Computed values

| Compound | Case | Method | Remark | Result |
|---|---|---|---|---|
| gas-phase dissociation GaEtCl → GaEt + Cl | - | r²SCAN-D4//ωB97X-D3(BJ) | not checked against measurements | bond dissociation energy at 0 K 3.28 eV |
| V–Ag pair (neutral atoms, isolated) | lowest state found, referenced to the free atoms | scalar-relativistic LDA | not checked against measurements | interaction energy (2 Å apart) -0.778 eV; interaction energy (2.2 Å apart) -1.795 eV; interaction energy (2.4 Å apart) -2.130 eV |